formula	system	method	remark	log10 of the Eyring rate constant per bond (s⁻¹) at 80 °C and 1 M etchant
Si-N bond-breaking reaction in wet etching of silicon nitride by aqueous F⁻ (cluster model Si(NH<sub>2</sub>)<sub>2</sub>(OH)-NHSiH<sub>3</sub>)	no further explicit waters, etchant at 1 mol/L, associative path	ωB97M-V/C-PCM//B3LYP-D4	this method missed its lab check; the change with temperature is unreliable; with so few waters the barrier may be far off; ωB97M-V's Si-N barriers are far below those from measured etch rates	2.3